compound, symmetry, case, method, result
TiKOSe, "Pmm2, orthorhombic", -, DFT-LDA, net moment 0.25 μB per atom
PdPtGe₂, "P2₁, monoclinic", -, GGA-PBEsol, volume 15.7 Å³ per atom
ZnPdTi₂, "P4/mmm, tetragonal", -, r2SCAN meta-GGA, volume 15.4 Å³ per atom
SrCsBr₃, "Pnma, orthorhombic", +1% biaxial strain parallel to (001), PBE0@PBE, calculated smallest direct gap 6.403 eV